Al2GaZnMg (I4mm) was studied in DFT-LDA, where its D(E) averaged from about 0.4 eV below to about 0.4 eV above EF equals 0.234 states/eV per atom.
Within r²SCAN+SOC, neutral Ga on the Hf site (next to 10 Cu, 2 Ga and 2 Hf) in GaCu3Hf2 (Fmmm) (36-atom cell) is found to have a D(E) averaged from about 0.4 eV below to about 0.4 eV above EF of 0.601 states/eV per atom.
Within GGA-PBEsol, GaIn4As4N (I4/m) is found to have a D(E) averaged from about 0.4 eV below to about 0.4 eV above EF of 0.395 states/eV per atom.
Si on the Ge site in Zr5Ge3 (P63/mcm) (1 in 12) was studied in HSE, where its D(E) averaged from about 0.4 eV below to about 0.4 eV above EF equals 0.384 states/eV per atom.